amorphous HfAl2O5, reaction Al-O + HF → Al-F + H-O of one molecule with one Al-O bond, at one 1.84 Å bond picked as typical, with the attacked Al bonded to 6 O, and the leaving O to 3 Al at angles of 98° and 105° to the bond by rev-vdW-DF2 on r²SCAN+rVV10 geometries (remark: the same calculation in r2SCAN+rVV10 missed its lab check on reaction energies; a learned potential made the glass; other bonds change too; the search is unsure in glasses with a metal; the molecule splits at another bond first; the attacked bond doesn't fully break) → reaction energy relative to the gas-phase molecule and the pristine glass (negative = exothermic) -0.02 eV
sinoite (disilicon dinitride oxide), boron incorporated on the silicon sublattice (B_{Si}), charge +1, spin 1, about C1 symmetry, nucleus: Si with 1 O at 1.61 Å and 3 N at 1.69 to 1.80 Å, 4.28 Å from the atom with the most spin by DD-PBE0 on HSE06 geometries (remark: the isotropic part lacks core polarization) → ²⁹Si isotropic hf coupling (Axx + Ayy + Azz)/3 13.1 MHz, A_dip(²⁹Si) (A∥ = A_iso + 2A_dip) -0.11 MHz
amorphous 2:1:1 indium-gallium-zinc oxide, O atom (bonded to 2 In, 1 Ga and 1 Zn at 1.88 to 2.40 Å), pristine structure from quench run 1 by HSE06 on r²SCAN geometries (remark: such values missed their lab check; a learned potential made the glass) → ¹⁷O C_Q 3.61 MHz
InGaZnO4 (amorphous, low density, 4.75 g/cm³), O atom (bonded to 2 In, 1 Ga and 1 Zn; 2.56 Å from the defect) at interstitial H (charge +1; as a hydroxyl; nearest metals In at 2.5 Å, In at 2.5 Å, Zn at 2.6 Å, In at 2.7 Å and In at 2.7 Å) by LAK on r²SCAN geometries (remark: such values missed their lab check; a learned potential made the glass) → ¹⁷O C_Q 3.36 MHz